DFT results

When Na2TiAlTe4 (P-3m1) (superlattice period 1 + 1) is calculated with WC, the N(E) within ~0.4 eV of EF is 0.388 states/eV per atom, the spin polarisation near the Fermi level is 62.63 % and the highest spin magnetic moment among all atomic sites is 0.836 μB.